First-principles data

[PET-OMat-S (machine-learned potential)] rhombohedral BiSbV₃ (R-3m), under biaxial strain of +1% in the (0001) plane: strain energy = 1.208 meV per atom, mean biaxial stress (tension positive) = 1.137 GPa
[optB88-vdW] trigonal MoSe₂Te₂W (P3m1), under biaxial strain of +2% in the (0001) plane: strain energy = 10.15 meV per atom, mean biaxial stress (tension positive) = 3.218 GPa
[SevenNet-0 (machine-learned potential)] trigonal As₂GaIn₂Sb (P3m1), +0.8% uniaxial strain parallel to [0001]: strain energy = 0.316 meV per atom, tension-positive uniaxial stress = 0.425 GPa
[PET-OMat-S (machine-learned potential)] monoclinic Ni₂PdSi₄Zr (Pm), under biaxial strain of +4.5% in the (001) plane, other dimensions fixed: strain energy = 50.95 meV per atom, mean biaxial stress (tension positive) = 11.12 GPa
[PBE+D3] orthorhombic GeO₄Si (Cmmm), under biaxial strain of +3% in the (001) plane: strain energy = 17.52 meV per atom, mean biaxial stress (tension positive) = 9.755 GPa
[Stillinger-Weber (force field)] monoclinic Cd₅HgSe₆ (Cm), -2.4% uniaxial strain parallel to [100]: strain energy = 3.827 meV per atom, tension-positive uniaxial stress = -1.834 GPa
[PET-OMat-S+D3(BJ) (machine-learned potential)] trigonal CsK₂O₈ScV₂ (P-3m1), -3% uniaxial strain parallel to [11-20]: strain energy = 5.124 meV per atom, tension-positive uniaxial stress = -3.397 GPa
[vdW-DF-cx] tetragonal BaO2 (I4/mmm), +2% biaxial strain in the (110) plane: strain energy = 6.227 meV per atom, mean biaxial stress (tension positive) = 2.844 GPa
[PET-OMat-S (machine-learned potential)] tetragonal MoW₇ (P-4m2), +1.5% uniaxial strain parallel to [110]: strain energy = 3.295 meV per atom, tension-positive uniaxial stress = 4.236 GPa
[DFT-PBE] hexagonal LiNa₃S₄ (P-6m2), -3% axial strain along [0001] at fixed cross-section: strain energy = 3.645 meV per atom, tension-positive uniaxial stress = -1.641 GPa
[DFT-PBEsol] ScAlGa2N4 (Pm), +1.8% shear strain between [001] and [100]: strain energy = 0.937 meV per atom, shear stress τ = 1.409 GPa
[SevenNet-l3i5 (machine-learned potential)] FePt3 (P4/mmm), +1% biaxial strain in the (001) plane: strain energy = 2.964 meV per atom, mean biaxial stress (tension positive) = 3.118 GPa
[PET-OMat-S (machine-learned potential)] rhombohedral lead hafnium oxide (R3m), under biaxial strain of +2% in the (0001) plane, other dimensions fixed: strain energy = 11.81 meV per atom, mean biaxial stress (tension positive) = 6.201 GPa
[MACE-MPA-0+D3(BJ) (machine-learned potential)] monoclinic Hg₆S₂SeTe₃ (Cm), under biaxial strain of +2% in the (001) plane: strain energy = 3.183 meV per atom, mean biaxial stress (tension positive) = 0.837 GPa
[SevenNet-0 (machine-learned potential)] CSi9 (Cm), -3.6% uniaxial strain along [001], other dimensions held: strain energy = 11.67 meV per atom, tension-positive uniaxial stress = -5.800 GPa
[EAM (force field)] PtNi2Al3 (Fmm2), +2.4% uniaxial strain along [100], other dimensions held: strain energy = 3.794 meV per atom, tension-positive uniaxial stress = 3.257 GPa
[MACE-MPA-0 (machine-learned potential)] rhombohedral Al₃InO₈Zn₂ (R-3m), shear strain of +1.2% between the [1-100] and [0001] directions: strain energy = 0.346 meV per atom, shear stress τ = 0.868 GPa
[rev-vdW-DF2] hexagonal GaInSe₂ (P6₃mc), under biaxial strain of -1.5% in the (0001) plane, other dimensions fixed: strain energy = 3.990 meV per atom, mean biaxial stress (tension positive) = -1.506 GPa
[Stillinger-Weber (force field)] trigonal CdS₂Zn (P3m1), +3% uniaxial strain parallel to [11-20]: strain energy = 6.669 meV per atom, tension-positive uniaxial stress = 3.203 GPa
[GFN1-xTB (tight binding)] In2GaAl2P5 (R3m), +2.4% uniaxial strain along [1-100]: strain energy = 3.560 meV per atom, tension-positive uniaxial stress = 2.069 GPa
[DFT-PBEsol] CaCdGeP2 (P63mc), -2% uniaxial strain along [11-20]: strain energy = 1.500 meV per atom, tension-positive uniaxial stress = -1.141 GPa
[DFT-PBE] trigonal InN₃ScY (P-3m1), under biaxial strain of +3% in the (0001) plane (remark: doubtful): strain energy = 26.03 meV per atom
[PET-OMat-S (machine-learned potential)] hexagonal Ni₆Si₆Zr (P6/mmm), +1.5% axial strain along [0001] at fixed cross-section: strain energy = 3.309 meV per atom, tension-positive uniaxial stress = 5.738 GPa
[PET-OMAD-S (machine-learned potential)] monoclinic AlGa₅N₆ (Cm), under biaxial strain of -1.2% in the (001) plane: strain energy = 4.281 meV per atom, mean biaxial stress (tension positive) = -5.176 GPa
[PET-OMat-S (machine-learned potential)] monoclinic CrP₈Ta (C2), under biaxial strain of -2% in the (001) plane: strain energy = 13.92 meV per atom, mean biaxial stress (tension positive) = -7.065 GPa
[DFT-PBEsol] Li2F (P-3m1), +0.8% uniaxial strain along [11-20]: strain energy = 0.019 meV per atom, tension-positive uniaxial stress = 0.542 GPa
[DFT-PBEsol] cubic perovskite CsCdF3 (Pm-3m), -2% uniaxial strain along [110]: strain energy = 1.589 meV per atom, tension-positive uniaxial stress = -1.282 GPa
[PET-OMat-S (machine-learned potential)] tetragonal CoFe₂Pd (P4/mmm), under biaxial strain of -1.2% in the (001) plane: strain energy = 1.300 meV per atom, mean biaxial stress (tension positive) = -1.305 GPa
[PET-OMAD-S (machine-learned potential)] rhombohedral InO₆ScZn₃ (R3m), +2% uniaxial strain parallel to [11-20]: strain energy = 1.989 meV per atom, tension-positive uniaxial stress = 2.538 GPa
[MACE-MPA-0 (machine-learned potential)] rhombohedral CNNbV (R3m), under biaxial strain of -2.4% in the (0001) plane, other dimensions fixed: strain energy = 22.35 meV per atom, mean biaxial stress (tension positive) = -15.83 GPa
[DFT-PBE] Pb5STe4 (I4/mmm), +3% uniaxial strain along [100]: strain energy = 4.337 meV per atom, tension-positive uniaxial stress = 1.384 GPa
[PET-OMat-S (machine-learned potential)] BaSrTi2O6 (Fm-3m), +4.5% biaxial strain in the (001) plane, other dimensions held: strain energy = 54.02 meV per atom, mean biaxial stress (tension positive) = 13.49 GPa